| Crystal | Symmetry | Case | Functional | Remark | Ionisation energy [eV] |
|---|---|---|---|---|---|
| (11-20) LaIrSbO6 surface | P312 | thickness t = 10.6 Å | HSE06 | - | 5.5 |
| strontium magnesium antimonide Sr2MgSb2 | Cmc2_1 | (100) face, thickness t = 9.5 Å | revTPSS | - | 3.7 |
| hafnium zirconium vanadium sulfide HfZrVS6 | Cm | 2D form, number of layers: 2 | r2SCAN+D3(BJ) | doubtful | 6.3 |
| (110) Cs2HfCl4Br2 surface | C2/m | thickness t = 12.7 Å | HSE06 | - | 6.9 |
| In2Si2TeS5 | - | 2D form | HSE06 | doubtful | 6.7 |
| Cs2MoOCl5 | I4mm | (100) surface, 3.6 Å film | HSE12s | - | 7.0 |
| (110) K3NbSe2Te2 surface | Fmm2 | thickness t = 16.2 Å | optPBE-vdW | - | 5.3 |
| chromium iodide CrI3 | - | titanium on the chromium site in a sheet, 1 of 8 replaced | PBEsol | - | 4.7 |
| Hf2Zr3S7Se3 | - | sheet | PBEsol | doubtful: it relaxed to a cell whose proportions differ from the given one's by over 8% | 5.9 |
| rhodium bromide RhBr3 | C2/m | 2D form, number of layers: 4 | r2SCAN+D3(BJ) | - | 6.3 |
| potassium tin hydride KSnH | Ama2 | (100) face, thickness t = 9.3 Å | PBEsol | - | 3.1 |
| In3Te2 | - | (11-20) film, about 9 Å thick, with Sc for the outermost In | LDA | - | 4.3 |
| (010) Mg3Se2Te surface | Cc | thickness t = 6.5 Å | PBEsol | - | 5.9 |
| GeSe | - | 2D form | HISS | doubtful | 6.4 |
| cesium silver chloride Cs2AgCl7 | I4/mmm | (010) face, thickness t = 15.1 Å | PBEsol | - | 6.9 |
| Rb2MnHgCl6 | R-3 | (11-20) surface, 10.9 Å film | HSE12s | not the ground state | 7.5 |